First-principles data

compound & symmetry & case & method & remark & result \\
\hline
MgZrPd2 & - & (110) slab, approximately 9 Å thick, with Sn on the outermost Mg sites & GGA-PBEsol & - & mean nearest-neighbour distance 2.751 Å; out-of-plane distance between the outermost atoms 6.865 Å; distance from a substituted site to the nearest host atom in the film 2.856 Å \\
Bi2Sb2STe5 & P-1, no. 2 & - & rVV10 & - & cell length a 4.366 Å; length of lattice vector b 7.541 Å; cell length c 10.53 Å \\
HfZrTa2Se8 & C2/m, no. 12 & freestanding sheet, 1-layer & BEEF-vdW & doubtful: it includes the strain energy of another functional's geometry & E_form -0.95 eV atom⁻¹ \\
Sr2B2S5 & P1 & K substituting for Sr (8-fold site), 1 in 8 & GGA-PBEsol & - & substitution energy 3.29 eV \\
MoCoGe & - & (001) slab, thickness ≈ 14 Å, indices referred to the ordered cell, Zr substituted for the outermost Mo & GGA-PBEsol & - & magnetization M 0.07 μB/atom \\
W3Ti5Si8 & Pmm2, no. 25 & neutral Si vacancy (VSi) (site 2 of 4), 32 atoms per supercell, pure elements as reference & BEEF-vdW & doubtful: it includes the strain energy of another functional's geometry & formation enthalpy 2.46 eV \\
pilsenite (Bi4Te3) & R-3m, no. 166 & Be-on-Bi substitution (BeBi) (3-fold site), 1 out of 16 & GGA-PBEsol & - & substitution energy 2.00 eV \\
Al4TeS5 & Imm2 & - & PBE0 & - & calculated E_g 4.21 eV \\
Ti4GaSiC2 & P-6m2, no. 187 & Cd-on-Ga substitution (CdGa), 1 out of 4 & r²SCAN & - & cell length a 3.068 Å; cell length c 13.19 Å; average distance from the dopant site to its 12 nearest neighbors 2.977 Å; relative change in mean atomic volume 1.361 % \\
Ba3W2O9 & R-3m, no. 166 & Sc-on-Ba substitution (ScBa) (site 2 of 2), 1 out of 6 & r²SCANh & - & calculated widest band gap in the vicinity of the Fermi level 2.923 eV; calculated occupied-unoccupied gap 0.000 eV; largest on-site spin moment 0.278 μB \\
Rh14CuAl & P4/mmm, no. 123 & neutral Al on the Rh site (AlRh) (site 3 of 5), supercell size: 32 atoms & r²SCAN & - & electronic DOS in a window of about ±0.4 eV centered on the Fermi energy 1.180 states/eV per atom \\
CdHg4Zn3S8 & P3m1 & Al substituting for Zn (site 3 of 3), 1 in 9 & LDA & doubtful: it includes the strain energy of another functional's geometry & substitution energy -0.01 eV \\
Mg2Cd4SeTe5 & Pmm2, no. 25 & neutral Mg vacancy (VMg) (site 1 of 2), supercell size: 24 atoms & r²SCAN & - & calculated widest band gap in the vicinity of the Fermi level 1.226 eV; calculated occupied-unoccupied gap 0.000 eV \\
NiAgCu2Al6 (010) surface & Cm, no. 8 & 8.2 Å thick & LDA & - & electronic DOS in a window of about ±0.2 eV centered on the Fermi energy 0.279 states/eV per atom \\
Cd2Hg4ZnTe7 & Cm, no. 8 & I-on-Te substitution (ITe) (site 4 of 7), 1 out of 21 & r²SCAN+D4 & - & calculated occupied-unoccupied gap 0.000 eV \\
WPt5 & R32 & (10-10) surface, 5.5 Å film & LDA & - & electronic DOS in a window of about ±0.2 eV centered on the Fermi energy 0.881 states/eV per atom \\
BaPt2Al2 & P4/nmm, no. 129 & neutral Pt interstitial (Pt(i)), supercell size: 30 atoms & r²SCAN & - & maximum host-atom displacement 0.605 Å \\
Hg3ZnSe2Te2 & Pm, no. 6 & neutral Hg vacancy (VHg) (site 2 of 3), supercell size: 32 atoms & r²SCAN & - & calculated occupied-unoccupied gap 0.000 eV \\
wurtz-stannite Cu2HgSiSe4 & - & Nb-on-Si substitution (NbSi), 1 out of 4 & HSEsol & - & calculated occupied-unoccupied gap 0.651 eV; net spin magnetization integrated over the cell 1 μB; largest on-site spin moment 0.639 μB \\
TiV5 & Cmmm, no. 65 & - & GGA-PBEsol & without LO-TO splitting & highest optical phonon frequency at Γ 269 cm⁻¹ \\
Bi2Sb2S3Se3 & Pmc21, no. 26 & freestanding sheet, 2-layer slab & r²SCAN+D3(BJ) & - & mean nearest-neighbour distance 2.636 Å; out-of-plane distance between the outermost atoms 10.85 Å; average interlayer distance d 5.903 Å \\
ZrMnPt2 & P4/mmm, no. 123 & neutral Mn on the Pt site (MnPt), 32 atoms per supercell, pure elements as reference & r²SCAN & - & formation enthalpy 1.39 eV \\
Y2CdZnAs2O2 & P-4m2, no. 115 & - & GGA-PBEsol & doubtful & hole conductivity effective mass (directional harmonic mean) 0.287 m_e \\
UPS & P4/nmm, no. 129 & neutral O interstitial (O(i)), supercell size: 24 atoms & r²SCAN & - & electronic DOS in a window of about ±0.4 eV centered on the Fermi energy 0.776 states/eV per atom; spin polarisation near the Fermi level 68.78 %; net spin magnetization integrated over the cell 18.85 μB; largest on-site spin moment 2.366 μB \\
Au6InSn3 (110) surface & Cmc21, no. 36 & 13.9 Å thick & r²SCAN & doubtful: it includes the strain energy of another functional's geometry & γ_surf 0.40 J m-2 \\
Zr3Nb2MoN6 & P-6m2 & - & HSE & - & electronic DOS in a window of about ±0.4 eV centered on the Fermi energy 0.328 states/eV per atom; shear modulus (VRH average) 170.9 GPa; Young's modulus (Voigt–Reuss–Hill average) 432.1 GPa; single-crystal elastic constant C11 552.9 GPa; single-crystal elastic constant C12 200.8 GPa; single-crystal elastic constant C13 164.5 GPa \\
AgBrCl & P21/m & sheet, 1 layer & HSE06+D3(BJ) & doubtful: it includes the strain energy of another functional's geometry & E_form -0.23 eV atom⁻¹ \\
ordered Sc0.5In0.5N (010) surface & Pmma, no. 51 & 8.1 Å thick & HISS & - & calculated E_g^dir 1.190 eV \\
Al4P3As & P3m1 & - & GGA-PBEsol & - & ε(0) 10.9 \\
NbMnAs (10-10) surface & P-62m, no. 189 & 16.7 Å thick & GGA-PBEsol & not the ground state; doubtful & mean nearest-neighbour distance 2.474 Å; slab thickness d between the centres of the outermost atoms 15.22 Å; shortest interatomic distance 2.354 Å \\
InAl2AsSb2 (010) surface & Imm2, no. 44 & 6.5 Å thick & HISS & - & calculated E_g 0.91 eV \\
Mg2RhAu (110) surface & P4/mmm, no. 123 & 6.9 Å thick & HSE & - & electronic DOS in a window of about ±0.2 eV centered on the Fermi energy 0.336 states/eV per atom \\